Calculated properties

| Compound | Space group | Case | Functional | out-of-plane strain normal to (0001) [%] |
|---|---|---|---|---|
| As<sub>2</sub>Sn<sub>2</sub>Te<sub>5</sub> | No. 164 | -1.5% equibiaxial strain in (0001) | r²SCAN+rVV10 | 1.845 |